With r²SCAN molecular dynamics, we obtain for the recoil ejection of Al from the surface of AlN(10$\bar{1}$0) fully terminated with OH on the top Al atoms and H on the top N atoms, one per atom (single recoil event of 24.74 eV, Al knocked outward at 0° to the surface normal, starting 3.09 Å below the highest atom, 4 Al-N bonds to the substrate, 0.93 nm² supercell at 0 K) a potential energy change at 33.95 fs of 12.49 eV, a potential energy change at 40.93 fs of 13.33 eV, a potential energy change at 48.95 fs of 14.32 eV, a potential energy change at 57.21 fs of 15.20 eV, a potential energy change at 68.11 fs of 15.80 eV and a potential energy change at 81.44 fs of 16.42 eV.